DFT results

compound & symmetry & theory & bulk modulus B0 [GPa] \\
\hline
NaAlSe2 & #122 & r2SCAN & 33 \\